Calculated properties

Calculations on Ir(hfac)(CO)2 adsorbed on Ir(211) precovered with 5.5 O per nm² (1.82 nm² cell, hfac: hexafluoroacetylacetonate) with rev-vdW-DF2 (remark: the layer rearranges into a higher form than its reference, and a lower one may exist; the search may have missed a lower arrangement of the layer) yield a length of the Ir–O bond in the adsorbed state of 2.10 Å and a longest intra-adsorbate C-F bond length of 1.37 Å.